Simulation summary

Calculations on Mg2SiTe4 [I-42m] with r2SCAN+rVV10 yield an electron mass (in the ab plane) of 0.75 m_e and an electron mass (along c) of 0.55 m_e. With r2SCAN+rVV10, we obtain for TeSe2 [C2] an electron mass (at 25° from [101]) of 0.10 m_e, an electron mass (at 5° from [10−1]) of 0.21 m_e and an electron mass (along b) of 0.24 m_e. Calculations on SrGa2As2 [P2/m] with r2SCAN yield an electron mass (along b) of 0.10 m_e, an electron mass (at 23° from the normal to the bc plane) of 0.14 m_e and an electron mass (at 13° from [10−1]) of 0.37 m_e. With r2SCAN, we obtain for K3MnSc2S6 [C2/m] an electron mass (along a) of 14 m_e and an electron mass (along b) of 38 m_e. With r2SCAN+rVV10, we obtain for calcium chloride [P4_2/mnm] an electron mass (in the ab plane) of 1.3 m_e and an electron mass (along c) of 0.64 m_e. With r2SCAN, we obtain for LiGeVO5 [P2_1/m] an electron mass (along b) of 2.2 m_e, an electron mass (normal to the ab plane) of 9.6 m_e and an electron mass (along a) of 23 m_e. Calculations on molybdenum tetrafluoride [P1] with r2SCAN+U+rVV10 yield an electron mass (along b) of 3.6 m_e. Calculations on Rb3BiCd2O6 [C2/m] with r2SCAN yield an electron mass (at 7° from a) of 0.36 m_e, an electron mass (along b) of 0.38 m_e and an electron mass (at 7° from the normal to the ab plane) of 0.46 m_e. With r2SCAN+U+rVV10, we obtain for Rb2MnCl4F2 [I4/mmm] an electron mass (in the ab plane) of 3.2 m_e. Calculations on Ac3Tc2O10 [C2/m] with r2SCAN yield an electron mass (along b) of 1.8 m_e, an electron mass (along a) of 2.8 m_e and an electron mass (normal to the ab plane) of 11 m_e. Calculations on CrSbTe3 [Pnma] with r2SCAN+rVV10 yield an electron mass (along c) of 1.1 m_e, an electron mass (along b) of 1.1 m_e and an electron mass (along a) of 2.2 m_e. Calculations on Nb3SeI3Cl4 [P3m1] with r2SCAN+rVV10 yield an electron mass (in the ab plane) of 3.5 m_e and an electron mass (along c) of 1.6 m_e. Calculations on Co2OF3 [Cmcm] with r2SCAN+U yield an electron mass (along c) of 7.4 m_e, an electron mass (along b) of 9.9 m_e and an electron mass (along a) of 20 m_e. Calculations on Sr2Hf7O16 [R-3] with r2SCAN yield an electron mass (in the ab plane) of 2.2 m_e and an electron mass (along c) of 9.2 m_e. With r2SCAN+U, we obtain for LiNiF4 [C2/m] an electron mass (along b) of 0.82 m_e, an electron mass (at 18° from [101]) of 2.2 m_e and an electron mass (at 23° from [10−1]) of 30 m_e. With r2SCAN, we obtain for lithium aluminum disulfide [Pna2_1] an electron mass (along c) of 0.49 m_e, an electron mass (along b) of 1.1 m_e and an electron mass (along a) of 3.8 m_e.